[r²SCAN+rVV10] a single Mn adatom on Cu(111): shortest distance to an Cu atom at the transition state of the lowest-barrier hop = 2.41 Å, hTS of the easiest hop (zero at the clean surface's outermost atom) = 1.94 Å, Bader charge at the saddle point of the lowest-barrier hop = 0.59 e, Hirshfeld spin moment (absolute value) of the diffusing adatom at the top of the lowest hopping barrier = 4.87 μB